With DFT-PBEsol, we obtain for Mn2CoIn (F-43m) (biaxial ε∥ = -0.5%, (111) plane) (remark: not the ground state) a DOS near EF (about ±0.2 eV) of 0.952 states/eV per atom, an average electron speed at the Fermi level of 2.507 10⁵ m/s, a near-EF spin polarization of -43.12 %, a maximum local spin moment of 3.338 Bohr magnetons, a total energy per atom referenced to zero strain of 0.674 meV per atom and a half-trace of the in-plane stress tensor (compression negative) of -1.235 GPa.